Computed values

amorphous SiO2 with a surface OH concentration of 4.1 × 10¹⁴ cm⁻², etch step (*O)Si(OH)3 + H2O(g) → *OH + Si(OH)4(g) (H2O breaking the last Si-O back bond; once the site has reacted with 2 H2O), Si center with Si-O distances of 1.62, 1.63, 1.63 and 1.63 Å before reaction, 1.63 Å bond cleaved, 1.45 nm² simulation cell by transition-state theory on HSE06-D3(BJ)//r2SCAN+rVV10 (remark: r2SCAN+rVV10 missed its lab check on barriers; a higher saddle may lie on the way; one patch of a glass that a learned potential made; one site of one small amorphous model; the surface is metastable, as it has a lower form) => base-10 logarithm of the reaction rate in s⁻¹ per unoccupied site, starting from the gaseous reactant at 1 Torr and 25 °C -15.7, base-10 logarithm of the reaction rate in s⁻¹ per unoccupied site, starting from the gaseous reactant at 1 Torr and 250 °C -8.4, base-10 logarithm of the reaction rate in s⁻¹ per unoccupied site, starting from the gaseous reactant at 1 Torr and 600 °C -4.4, log10 of the rate constant in s⁻¹ for reaction from the adsorbed state at 25 °C -15.1, log10 of the rate constant in s⁻¹ for reaction from the adsorbed state at 250 °C -3.6, log10 of the rate constant in s⁻¹ for reaction from the adsorbed state at 600 °C 2.5
clean Si(001)-(2×1) with rebonded SB steps, reaction SiH3Cl(g) → SiH2Cl* + H* (dissociative adsorption) at the two atoms of the upper terrace's last dimer (bare Si and bare Si), in-plane supercell area 4.73 nm² by transition-state theory on HSE06-D3(BJ)//r2SCAN+rVV10 (remark: r2SCAN+rVV10 missed its lab check on barriers; the steps were kept buckled, though a level form with spins is lower in some methods) => log₁₀ of the rate of crossing the barrier from the gas, per free site, in s⁻¹, at p = 1 Torr and T = 400 °C 4.3, log₁₀ of the rate of crossing the barrier from the gas, per free site, in s⁻¹, at p = 1 Torr and T = 600 °C 3.7, log₁₀ of the rate of crossing the barrier from the gas, per free site, in s⁻¹, at p = 1 Torr and T = 800 °C 3.4, log₁₀ of the rate of crossing the barrier from the gas, per free site, in s⁻¹, at p = 1 Torr and T = 1000 °C 3.2, log10 of the rate constant in s⁻¹ from the adsorbed state at 400 °C 10.6, log10 of the rate constant in s⁻¹ from the adsorbed state at 600 °C 10.7
otherwise H-saturated Si(110), reaction GeCl2(g) → GeCl2* (addition to dangling bonds; the Ge atom bridges the two sites) at two bonded surface atoms (bare Ge and bare Ge), in-plane supercell area 1.25 nm² by transition-state theory on HSE06-D3(BJ)//r2SCAN+rVV10 with a ωB97M-V cluster correction (remark: r2SCAN+rVV10 missed its lab check on barriers; a barrierless path may exist) => log₁₀ of the rate of crossing the barrier from the gas, per free site, in s⁻¹, at p = 1 Torr and T = 600 °C 4.0, log₁₀ of the rate of crossing the barrier from the gas, per free site, in s⁻¹, at p = 1 Torr and T = 800 °C 3.6, log₁₀ of the rate of crossing the barrier from the gas, per free site, in s⁻¹, at p = 1 Torr and T = 1000 °C 3.3, log10 of the rate constant in s⁻¹ from the adsorbed state at 400 °C 10.7, log10 of the rate constant in s⁻¹ from the adsorbed state at 600 °C 11.1, log10 of the rate constant in s⁻¹ from the adsorbed state at 800 °C 11.3